Co2W2BP (Pmn21, orthorhombic), (010) surface, 11.7 Å thick film; PBE (remark: doubtful: it includes the strain energy of another functional's geometry); surface energy σ: 2.67 J m-2
alpha-Bi2Pd (C2/m), (110) surface, 8.2 Å film; r2SCAN (remark: doubtful: it includes the strain energy of another functional's geometry); surface energy σ: 0.67 J m-2
RbBr (rubidium bromide) (Pm-3m, cubic), (110) surface, 5.6 Å thick film; PBE+D3(BJ) (remark: doubtful: it includes the strain energy of another functional's geometry); surface energy σ: 0.27 J m-2
rutile vanadium dioxide (P42/mnm, tetragonal), (001) surface, 4.2 Å thick film; PBEsol; work function: 4.78 eV [experiment: VO2 (P21/c): work function = 4.81 eV]
InCsI2 (P-3m1, trigonal), (10-10) surface, 17.9 Å thick film; r2SCAN (remark: doubtful: it includes the strain energy of another functional's geometry); surface energy σ: 0.08 J m-2
InS (P63/mmc), sheet, 1 layer; HSEsol; E_vac − E_CBM: 4.25 eV
Cu, (111) film, about 10 Å thick, with Pd for the outermost Cu; r2SCAN; work function: 5.17 eV
InScZnO4 (R3m), Al substituting for In, 1 in 4; PBE (remark: doubtful: it includes the strain energy of another functional's geometry); substitution energy: -2.43 eV
Ga3PAs2 (Imm2, orthorhombic), (010) surface, 11.8 Å thick film; r2SCAN; surface energy σ: 0.72 J m-2
Ag3CuSO (R3m, rhombohedral); PBE; m_h* (harmonic average over directions): 0.473 m_0; G_H: 2.57 GPa; Young's modulus (Voigt–Reuss–Hill average): 7.59 GPa; max. Γ phonon freq. (computed cell): 574.2 cm^-1; enthalpy of mixing ΔH_mix from the P-43m end members Ag4SO and Cu4SO: -14.40 meV atom⁻¹; Poisson's ratio (Hill): 0.478
ordered K0.5Na0.5Ta0.5Nb0.5O3 (Pmmm, orthorhombic); PBEsol; a: 3.966 Å; length of lattice vector b: 5.610 Å; cell parameter along the c axis: 5.612 Å
LuMg (P-6m2, hexagonal), (11-20) surface, 9.8 Å thick film; PBEsol; work function: 3.31 eV